We ran DFT-r2SCAN on monoclinic V4Cr2N3 (C2, No. 5) (in the Nb2V4N3 lattice) (remark: doubtful) and found that its net magnetic moment μ is 0.22 μB/atom.

When cubic NbW3 (Pm-3n, No. 223) is calculated with DFT-PBEsol, the mean density of states in a window of roughly ±0.4 eV centred on EF is 0.709 states/eV per atom, the highest zone-center phonon frequency of the computed cell is 251.6 cm⁻¹ and the mixing energy relative to W and Nb in the Pm-3n structure is 71.67 meV per atom.